DFT results

Task: estimate the HSE06 on r²SCAN geometries result for an O atom (bonded to 2 Ga and 1 Zn; 3.92 Å from the defect) at interstitial H (charge -1; as H on metal; nearest metals Ga at 1.7 Å, Ga at 1.9 Å, Ga at 2.7 Å, Ga at 3.3 Å and Ga at 3.4 Å) in amorphous gallium zinc oxide with an atomic Ga:Zn ratio of 5:1 (remark: such values missed their lab check; a learned potential made the glass; usually not the lowest form at this charge).
Answer: ¹⁷O quadrupolar coupling constant C_Q 5.88 MHz

Task: estimate the r²SCAN+rVV10 on rescaled rev-vdW-DF2 geometries result for atomic H on the Al-terminated θ-CuAl2(001) surface (1.4 H atoms/nm², most stable site) (remark: the same calculation in rev-vdW-DF2 missed its lab check on pure metals).
Answer: E_ad of H with μ_H = ½ E(H2) (gas-phase molecule, E_ad < 0 exothermic) -0.05 eV

Task: estimate the B2GP-PLYP-D3(BJ)//ωB97X-D3(BJ) result for the gas-phase dissociation NbCl5(PMe3) → NbCl5 + PMe3 (remark: not checked against measurements).
Answer: bond strength (BDE, 0 K) 1.49 eV

Task: estimate the r²SCAN ΔSCF on r²SCAN+rVV10 geometries result for an N atom (in a molecule with no bond to the surface; bonded to 2 C and Ta; N-C 1.44 to 1.45 Å, N-Ta 2.04 Å; one of 4 alike) of intact adsorbed Ta(NMe2)5 on pristine NiAl(110) (coverage 1.08 per nm²) (remark: not checked against measurements).
Answer: initial-state part of the N 1s shift (relative to N bonded to 2 C and Ta in gaseous Ta(NMe2)5, a mean over 4 such atoms, after adding the adsorbate-free surface's work function) 0.73 eV

Task: estimate the r²SCAN+rVV10 result for anatase TiO2 with 1 Zn for Ti and 2 Ta for Ti in 16 formula units (lowest arrangement found, stress-free, space group P-4m2) (remark: not checked against measurements).
Answer: shortest lattice parameter 3.788 angstrom, intermediate lattice parameter 3.788 angstrom, maximum lattice parameter 9.675 angstrom, V per formula unit 34.71 Å³ and maximum atomic displacement from ideal positions 0.22 angstrom

Task: estimate the DFT (PBEsol) result for PtAl2 [Fm-3m] (fluorite-type structure, in tension along [210], other stresses relaxed) (remark: the same calculation in r2SCAN missed its lab check; in r2SCAN an instability sets in before the peak).
Answer: tensile σ_ideal (first true-stress peak) 26.5 GPa

Task: estimate the ωB97M-V/SMD//B3LYP-D4 result for aqueous F⁻ etching of the Si-N bond in the SiF2-NH segment of the cyclic silicon nitride model cluster SiF2NH(SiH2NH) (3 further explicit waters, etchant at 1 mol/L, associative path) (remark: this method missed its lab check).
Answer: electronic energy of the pre-reaction complex with respect to the separated reactants -32.1 kJ mol⁻¹, ΔE‡_el (separated reactants → TS1, Si-F bond formation) -25.7 kJ mol⁻¹, electronic energy change from the separated reactants to the first intermediate (adduct) -87.2 kJ mol⁻¹, relative electronic energy of TS2 (H transfer, separated reactants as zero) -46.5 kJ mol⁻¹, electronic energy of the addition intermediate Int2 relative to the separated-reactant asymptote -71.3 kJ mol⁻¹ and electronic energy of the third intermediate (an adduct) with respect to the isolated reactants -71.3 kJ mol⁻¹

Q: What does DFT-LDA give for Pca2₁ HfO2 with 6.25% In on cation sites, compensated by vacancies on 1.56% of O sites ((001) film at -2% biaxial strain, one quasi-random Hf30In2O63 cell, uniform polarization reversal through the tetragonal structure) (remark: the same calculation in r2SCAN+rVV10 missed its lab check; real films switch at far lower fields)?
A: The intrinsic coercive field from the maximum slope of the switching path, forward is 15.2 MV/cm and the intrinsic coercive field for backward switching, from the steepest slope of the energy path is 16.1 MV/cm.

Q: What does ωB97M-V/SMD//B3LYP-D4 give for the aqueous cleavage of the Si-Br bond of Si(SiH3)3-Br (a cluster model of silicon after a halogen's etch) by HO2⁻ (keeping its O-O bond) (3 further explicit waters, etchant at 1 mol/L, associative path) (remark: this method missed its lab check; rough, as its top isn't a saddle)?
A: The ZPE correction to the activation free energy at 25 °C is 0.7 kJ mol⁻¹, the thermal enthalpy contribution to ΔG‡ at 25 °C is 5.2 kJ mol⁻¹ and the entropic component of the activation free energy (−TΔS, 25 °C) is 41.5 kJ mol⁻¹.

Q: What does r²SCAN+rVV10 give for Li-Al co-doped wurtzite ZnO with 16.7% Li and 16.7% Al on the cation sites (stress-free, one quasi-random Zn32Li8Al8O48 cell, uniform polarization reversal through the layered hexagonal structure) (remark: this method missed its lab check; real films switch at far lower fields)?
A: The intrinsic coercive field from the maximum slope of the switching path, forward is 14.1 MV/cm and the intrinsic coercive field for backward switching, from the steepest slope of the energy path is 15.8 MV/cm.

Q: What does BEEF-vdW on rev-vdW-DF2 geometries give for an ordered monolayer of the thiol C6H5F9S (R-SH → RS* + ½ H2, R = 1H,1H,2H,2H-perfluorohexyl) on clean TiN(100) (remark: this kind of calculation missed its lab check)?
A: The surface density that minimises the energy per adsorbed molecule (2.8, 3.2 and 3.74 compared) is 2.80 molecules/nm².

Task: estimate the r²SCAN on r²SCAN+rVV10 geometries result for an F atom (in C2F3; bonded to C; F-C 1.37 Å; one of 2 alike) of reacted hexafluorobutadiene (split into C2F3 (on N and Si), C2F2 (on N and Si) and F (on Si)) on bare β-Si3N4(0001) (coverage 0.67 per nm²) (remark: the surface is metastable, as it has a lower form; other products may be lower).
Answer: ground-state q_Bader(F) -0.63 e and full span of initial-state F 1s XPS shifts within the set of like atoms (highest − lowest) 0.05 eV

Task: estimate the ωB97M-V//r²SCAN+rVV10 result for the etch step Cl2(g) → Cl (on 1 S) + Cl (on 1 Zn) (Cl2 breaking its Cl-Cl bond) on bare ZnS(110) of the F4̄3m zinc-blende polymorph (1.22 nm² cell) (remark: not checked against measurements).
Answer: E_ads of the reactant prior to reaction (more negative = stronger binding) -0.28 eV and E(product) − E(separated reactants) -0.64 eV

Q: What does DD-r²SCAN give for Mg_B-Mg_B in BN [F-43m] (in its lowest form at each charge) (remark: not checked against measurements)?
A: The lowest principal value of the force dipole tensor at defect charge q = 0 (positive when it dilates the crystal) is 38.7 eV, the middle principal value of the elastic dipole tensor P_ij at q = 0 (positive = expands the crystal) is 54.4 eV and the largest principal value of the elastic dipole tensor in charge state 0 (positive for lattice expansion) is 59.1 eV.

Q: What does DFT (PBEsol) give for I randomly substituted for Ta in Ta [Im-3m] (3.0 per 100 lattice sites)?
A: The density of states at the Fermi level is 1.2 states/(eV atom).

Q: What does hybrid DFT (HSE06) give for the point defect Au_Mg in MgZn3Se4 [P-43m] (an ordered alloy)?
A: The nearest-neighbour distance d_NN of Au (neighbour: Se), charge +1 is 2.49 angstrom, the Au off-site displacement, q = +1 is 0.24 angstrom, the nearest-neighbour distance d_NN of Au (neighbour: Se), charge 0 is 2.54 angstrom, the Au off-site displacement, q = 0 is 0.06 angstrom, the nearest-neighbour distance d_NN of Au (neighbour: Se), charge -1 is 2.55 angstrom and the Au off-site displacement, q = -1 is 0.03 angstrom.

Task: estimate the RPBE result for WC [P-6m2] (WC-type structure, in tension along [10-11], other stresses relaxed).
Answer: true stress at 1% elongation 6.14 GPa, true stress at 2.5% elongation 14.8 GPa, true stress at 5% elongation 27.2 GPa, true stress at 7.5% elongation 36.6 GPa, true stress at 10% elongation 42.6 GPa and true stress at 12.5% elongation 43.8 GPa

Q: What does PBEsol + Landauer transport give for Ag at the (10-13)[1-210] symmetric tilt grain boundary in hcp Ru (substituting for Ru, 4.5 solute atoms per nm²) (remark: the same calculation in r2SCAN missed its lab check on pure metals' clean boundaries; may not be converged)?
A: The RA_doped − RA_clean is 0.197 fΩ m², the RA is 0.517 fΩ m², the mean reflection coefficient for electrons is 47.4 % and the area-normalised Landauer conductance, G/A is 0.9182 ×10¹⁵ S/m².

Q: What does r²SCAN-D4//ωB97X-D3(BJ) give for the gas-phase abstraction Sc(MeCp)3 + CH3 → Sc(cyclo[C(CH2)CHCHCHCH])(MeCp)2 + CH4 (remark: the same calculation in ωB97M-V missed its lab check on activation energies)?
A: The activation enthalpy ΔH‡ at 298 K for the doublet pathway from isolated reactants is 19.9 kJ mol⁻¹.

Q: What does HSE06-D3//r²SCAN+rVV10 give for SiH2Cl2* on bixbyite In2O3(111) fluorinated to 10.1 F per nm² (coverage 0.56 per nm², reacted: split into SiH2FCl (with F from the surface, unbound) and Cl (on In), 1 Si-Cl bond opened) (remark: not checked against measurements; one of several forms of this termination; other products may be lower)?
A: The ΔE_ads, reactive, from the gas phase (exothermic < 0) is -1.52 eV.

Q: What does DFT (r2SCAN) give for an O atom (bonded to 4 Zn; 3.34 Å from the defect) at an O vacancy (charge 0; the missing O was bonded to 2 In and 2 Zn; nearest metals In at 1.7 Å, Zn at 1.9 Å, Zn at 2.1 Å, In at 2.9 Å and Zn at 3.2 Å) in amorphous In-Zn oxide (In:Zn = 1:5) (remark: such values missed their lab check; a learned potential made the glass; it may ionize in a larger cell)?
A: The ¹⁷O quadrupolar coupling constant C_Q is -2.07 MHz and the EFG tensor asymmetry is 0.53.

Q: What does PBE0-D3(BJ)/SMD//B3LYP-D4 with no outer waters give for the aqueous conversion of [Ba(HO2)(H2O)8]⁺ (capped square antiprismatic, singlet, ligand bound by 1 OH, protonated at coordinated O) to [Ba(HO2)(H2O)8]⁺ (capped square antiprismatic, singlet, ligand bound by 1 O, protonated at O) (ligand, in any protonation state: peroxide) (remark: not checked against measurements)?
A: The ΔG⦵ at 25 °C is 5.4 kJ mol⁻¹.

Task: estimate the DFT (r2SCAN) result for Ag diffusion along the bcc Mo Σ3[1-10](112) STGB (remark: this method missed its lab check).
Answer: migration barrier of the Ag_Mo–V_Mo complex in the [1-10] direction 1.63 eV and migration barrier of the Ag_Mo–V_Mo complex in the [11-1] direction 1.46 eV

Task: estimate the DFT (r2SCAN) result for an In atom (bonded to 5 O; 3.45 Å from the defect) at an O vacancy (charge +2; the missing O was bonded to 1 In and 2 Ga; nearest metals In at 2.4 Å, Ga at 2.4 Å, Zn at 2.7 Å, Zn at 2.8 Å and Zn at 3.0 Å) in non-crystalline In–Ga–Zn oxide with [In]:[Ga]:[Zn] = 1:2:1 (remark: such values missed their lab check, which had only other elements; a learned potential made the glass).
Answer: ¹¹⁵In nuclear quadrupole coupling constant (C_Q) -241 MHz and EFG tensor asymmetry 0.85

Q: What does DFT (r2SCAN) give for a Ga atom (bonded to 5 O; 3.52 Å from the defect) at an O vacancy holding one H (charge -1; as H on metal; the missing O was bonded to 2 In and 2 Ga; nearest metals Ga at 1.9 Å, In at 2.1 Å, In at 2.2 Å, Ga at 2.3 Å and Ga at 3.6 Å) in amorphous indium gallium oxide with an atomic In:Ga ratio of 1:1 (remark: such values missed their lab check; a learned potential made the glass; metals trap two of the electrons, and in HSE06 such forms are almost never as stable as charge +1)?
A: The ⁷¹Ga QCC (C_Q) is -16.6 MHz and the EFG tensor asymmetry is 0.76.

Task: estimate the ωB97M-V with measured sublimation enthalpies result for the reaction Ir(CH2CHCH2)(CO)3(g) + 17/4 O2(g) → Ir(s) + 3 CO2(g) + 3 CO(g) + 5/2 H2O(g) (remark: this method missed its lab check).
Answer: ΔH_r at 298 K -17.74 eV

Task: estimate the RPBE at r²SCAN's lattice result for the point defect Si_Ge in α-quartz GeO2 [P3121] (charge 0, C2 symmetry, local vibrational mode: the highest of 10) (remark: its lab check passed, but had no case like this; may lie within the host's longitudinal optical band).
Answer: harm. freq. 978 cm^-1

Task: estimate the ωB97X-D3(BJ) result for the gas-phase ligand exchange MoCp2Cl2 + BH3 → MoHCp2Cl + BH2Cl.
Answer: entropy change from separated reactants to the transition state on the singlet potential energy surface at 298 K and 1 bar -152.6 J/(mol K) and ZPE(TS) − ΣZPE(isolated reactants) for the singlet path 9.6 kJ mol⁻¹

Q: What does hybrid DFT (HSE06) give for F_i-Se_Si in c-Si (charge 0, spin 1/2, about Cs symmetry, nucleus: Si with 3 Si at 2.34 to 2.35 Å and 1 Se at 2.42 Å, with the most spin, mean of 2 alike) (remark: probably depends on the cell's size; sensitive to the k-mesh; the isotropic part lacks core polarization)?
A: The ²⁹Si HFC A_xx (principal value of smallest magnitude) is 0.35 MHz, the middle principal silicon-29 HFC value by magnitude is 0.42 MHz and the largest-magnitude principal value of the ²⁹Si hyperfine tensor is -19.0 MHz.

Task: estimate the r²SCAN on r²SCAN+rVV10 geometries result for Hf-doped 2H-WS2 (P63/mmc) with 4.17% of W sites substituted (7.7×10²⁰ cm⁻³) (bulk layered crystal, periodic array of neutral dopants, at the undoped r2SCAN+rVV10 lattice, no spin-orbit coupling) (remark: not checked against measurements; its carriers just fill a band of the ordered array, and might be free in a random alloy).
Answer: doping-induced shift of the lowest VBM-derived level -0.749 eV, spectral weight w of the lowest-lying state split from the VB edge 10 %, shift caused by doping in the second lowest of the levels split from the top of the valence band 0.137 eV and weight of the second-lowest split VBM level in the spectral function 89 %

Q: What does PBEsol on HSE06 geometries give for N_O-Ag_Zn in zincite (ZnO) (charge +1, spin 1/2, about Cs symmetry, nucleus: Zn with 4 O at 1.92 to 2.10 Å, 2.83 Å from the atom with the most spin, mean of 2 alike) (remark: this charge is never the stable one; the ground state is unsure)?
A: The ⁶⁷Zn quadrupolar coupling constant C_Q is 37.6 MHz and the ∫(ρ↑ − ρ↓) dV over the atom's Voronoi cell is 0.019 electrons.

Task: estimate the DFT (r2SCAN) result for TiSi2 [Cmcm] (C49 structure, axes a < c < b, in shear on (010) along [100], other stresses relaxed).
Answer: bond distance r_Ti–Si (bond with the largest elongation, shear strain 17.5%) 2.957 angstrom